Calculated properties

TPSS predicts that Cu2HgSiSe4 (Pmn21) (remark: doubtful: the gap is so narrow that the bands may be crossed or inverted) has a calculated smallest direct gap of 0.135 eV.